First-principles data

B2 Ce3 N4 [Immm] was studied in r²SCAN, where its highest magnetic moment on any atom equals 0.81 μB, its magnetization equals 0.21 T, its magnitude of the spin polarisation P at the Fermi energy equals 66 % and its energy change from FM to the most stable non-FM ordering equals 1 meV per magnetic atom. Bi1 F3 O2 Tl4 [P4/nmm] was studied in r2SCAN+rVV10, where its D_calc equals 8.83 g/cc, its energy relative to the most stable decomposition products equals 55 meV/atom and its crystal binding energy relative to isolated atoms equals 3.55 eV per atom.